crystal & symmetry & case & theory & remark & result & measured \\
\hline
BaZrTi$_2$O$_7$ & C2, #5 & - & DFT (PBEsol) & - & cell volume per atom 15.1 Å³/atom & - \\
Fe$_2$Co$_5$Ni$_5$ & C2/m, #12 & +0.5% biaxial strain in the (010) plane & EAM (force field) & - & cell volume per atom 11.1 Å³/atom & - \\
Y$_2$TiLi$_6$ & P6/mmm, #191 & - & DFT (PBEsol) & - & theoretical density 2.294 g/cm^3; mean nearest-neighbour distance 2.850 angstrom; cell length a 8.555 angstrom; c 3.053 angstrom; average distance from the Li site to its 11 nearest neighbors 3.098 angstrom & - \\
Ru$_7$Al$_2$ & P-3m1, #164 & - & PET-OMat-S (machine-learned potential) & - & wavenumber of the lowest-lying optical phonon at the Brillouin zone centre (negative if imaginary) 88.24 cm-1 & - \\
caesium hydride & Fm-3m, #225 & on the lattice of RbH & WC & - & polycrystalline Poisson's ratio ν (Hill average) 0.268; aggregate compressional wave velocity V$_P$ 2.729 km/s; transverse wave speed c$_T$ in a polycrystalline solid 1.536 km/s; Debye temperature (elastic) 171.1 K & - \\
YZr2Au4Zn & R-3m & - & MACE-MPA-0 (machine-learned potential) & - & K$_0$ 66 GPa & - \\
SrTlO$_3$ & Pm-3m, #221 & - & DFT (r2SCAN) & - & K$_0$ 117 GPa & - \\
SrCrO4 & Pnma & - & LAK & doubtful & reciprocal of the direction-averaged inverse hole effective mass 2.375 m0 & - \\
Nb3TiC2Ge2 & P3m1 & - & DFT (PBEsol) & - & average DOS within approximately ±0.2 eV of the Fermi level 0.477 states/eV per atom; G$_{VRH}$ 92.64 GPa; VRH Young's modulus 239.8 GPa; elastic modulus C$_{11}$ 274.7 GPa; elastic modulus C$_{12}$ 137.7 GPa; elastic modulus C$_{13}$ 162.0 GPa & - \\
HfPd4Al3 & R-3m & - & DFT (r2SCAN) & - & optical reflectance for 589 nm light 55.07 %; refractive index at a wavelength of 589 nm 2.659; k (589 nm) 3.207; k (193 nm) 1.882 & - \\
MgIn$_2$SnN$_4$ & I-42m, #121 & - & DFT (r2SCAN) & - & conduction-band effective mass 0.09 m0 & - \\
Sc2S3 & Fddd & -1.2% biaxial strain in the (001) plane & hybrid DFT (HSE06) & - & cell length a 7.328 angstrom; b lattice parameter 10.29 angstrom; c 22.23 angstrom; theoretical density 2.950 g/cm^3; mean nearest-neighbour distance 2.547 angstrom; min. Sc–1NN distance 2.539 angstrom & unstrained Sc2S3 (Fddd): density 2.91 g/cm³ \\
YAlCl$_6$ & C2, #5 & +2% biaxial strain in the (001) plane & r²SCAN+rVV10 & - & calculated E$_{gap}$ 5.00 eV & - \\
monoclinic ordered W0.5Mo0.5PAs & #8 & +1.5% biaxial strain in the (010) plane & DFT (r2SCAN) & - & first-shell As bond distance (max.) 2.669 angstrom; strain perpendicular to the (010) plane -0.913 % & - \\
In$_4$HgS$_3$ & P2/c, #13 & - & DFT (PBEsol) & - & E$_f$ -0.35 eV atom⁻¹ & - \\
La2GeBr2 & R-3m & - & optB88-vdW & - & K$_0$ 26 GPa & - \\